| compound | space group | system | theory | remark | highest-frequency Γ mode without LO–TO splitting [cm⁻¹] |
|---|---|---|---|---|---|
| Al2Ga2As3Sb | C2 | -1% (001) biaxial strain | GFN1-xTB (tight binding) | without LO-TO splitting | 348 |
| B2AsN | P-4m2 | (001) in-plane biaxial strain of +1.5%, no out-of-plane cell relaxation | r2SCAN meta-GGA | without LO-TO splitting | 846 |
| InPdRuMg | F-43m | (111) in-plane biaxial strain of -2.4%, no out-of-plane cell relaxation | HSE06 hybrid DFT | without LO-TO splitting | 309 |
| GeTe2 | Pbcn | +6.75% shear strain between [100] and [001] | vdW-DF3-opt2 | without LO-TO splitting | 148 |
| ZnRa2F6 | P-3m1 | in the Ba2ZnF6 lattice | r2SCAN meta-GGA | without LO-TO splitting | 466 |
| HfCu2S3 | C2/m | - | GGA-PBEsol | without LO-TO splitting | 359 |
| YNi2Al | P4/mmm | - | GGA-PBEsol | without LO-TO splitting | 292 |
| VCu2RbS4 | Ama2 | strained +4.5% in shear between [100] and [010] | r2SCAN meta-GGA | without LO-TO splitting | 484 |
| W3Ta2Ti | P4/mmm | - | r2SCAN meta-GGA | without LO-TO splitting | 272 |
| Au2Pt2Mo | P-3m1 | - | r2SCAN meta-GGA | without LO-TO splitting | 233 |
| Si7C | Cm | - | SevenNet-0 (machine-learned potential) | without LO-TO splitting | 582 |
| Fe3Ge | Pm-3m | -3% uniaxial strain along [111] | HSE06 hybrid DFT | without LO-TO splitting | 306 |
| SnAuNi2 | Fm-3m | - | AM05 | without LO-TO splitting | 203 |
| Ga5Al2P3Sb4 | R3m | -1.5% biaxial strain in the (0001) plane | r2SCAN meta-GGA | without LO-TO splitting | 442 |
| CuMg3S3Se | Cm | - | PET-MAD-S 1.6 (machine-learned potential) | without LO-TO splitting | 356 |
| CoMo | Pmma | - | GGA-PBEsol | without LO-TO splitting | 264 |